emplectite BiCuS$_{2}$, Ho on the Bi site ($\mathrm{Ho_{Bi}}$), in the growth that favours it most / r2SCAN+rVV10 with HSE06 band edges / defect formation energy with E$_{F}$ halfway between the VBM and CBM: 0.93 eV
kesterite Cu$_{2}$MgSe$_{4}$Sn, Cu antisite on the Mg site ($\mathrm{Cu_{Mg}}$) / DD-RSH-CAM / E(0/−1) - E$_{VBM}$: 0.83 eV / E$_{CBM}$ - E(0/−1): 0.52 eV